First-principles data

GGA-PBEsol predicts that Pt3Bi2Se2 (space group I213) (r2SCAN structure) has a specific Sharvin conductance, (001) plane of 0.232 ×10¹⁵ S/m², a specific Sharvin conductance, (110) plane of 0.228 ×10¹⁵ S/m² and a specific Sharvin conductance, (111) plane of 0.230 ×10¹⁵ S/m².

r²SCAN with spin–orbit coupling gives SrPd5 (space group P6/mmm) (r2SCAN structure) a specific Sharvin conductance, (0001) plane of 0.827 ×10¹⁵ S/m², a specific Sharvin conductance, (10-10) plane of 0.568 ×10¹⁵ S/m², a specific Sharvin conductance, (11-20) plane of 0.576 ×10¹⁵ S/m² and a specific Sharvin conductance, (10-11) plane of 0.793 ×10¹⁵ S/m².